First-principles data

HSE06//r2SCAN+rVV10 gives an originally pristine α-quartz SiO2(0001) siloxane surface that has adsorbed 4.9 HBr per square nanometer (1.44 nm² cell) (remark: a rebuilt layer, which a real surface needn't reach) a vacuum potential energy step change from the unmodified surface, relative to the deep-slab potential of -0.77 eV.

r2SCAN+rVV10 predicts that a C atom (in C6H7; bonded to H and 2 C; one of 4 alike) of reacted Pt(MeCp)Me3 (split into C8H13Pt (on Si) and CH3 (on Si)) on bare (100)-oriented silicon surface with asymmetric dimers in a primitive (2×2) pattern (coverage 0.85 per nm²) (remark: other products may be lower) has a r(C-H) of 1.08 Å, a shortest C–C bond of 1.36 Å, a d_max(C–C) of 1.48 Å and a perpendicular height above the outermost heavy atom of the adsorbate-free substrate of 2.1 Å.